Computed values

Compound  Space group  System  Functional  Remark  Atomic volume [Å³ per atom]
Ta2CSe2  P-3m1  -  r²SCAN+rVV10  -  17.3
Ni2PTe2  P63/mmc  -  r²SCAN+rVV10  -  19.6
B0.967V0.033N  P63/mmc  randomly mixed alloy  r²SCAN+rVV10  The cell didn't keep the structure that is given, since its atoms moved up to 1.1 Å from their sites, so its values are those of a distorted form  9.0
HfTe2S6  C2/m  -  r²SCAN+rVV10  -  24.3
PuHBrCl  R3m  -  r²SCAN+rVV10  -  22.2
Sr7CaN3  P3m1  -  r²SCAN+rVV10  -  31.7
CuAl0.625In0.375S2  I-42d  randomly mixed alloy  r2SCAN  -  19.4
YV0.375Al0.625O3  Pnma  randomly mixed alloy  r²SCAN+U  -  10.6
InSnBr4Cl  C2/m  -  r²SCAN+rVV10  -  38.1
Ca2FePtO6  P21/c  -  r2SCAN  -  11.2
Ag1.125Cu1.875PS4  Pmn21  randomly mixed alloy  r2SCAN  -  18.7
Mg2VBr6  P-31m  -  r²SCAN+U+rVV10  -  26.2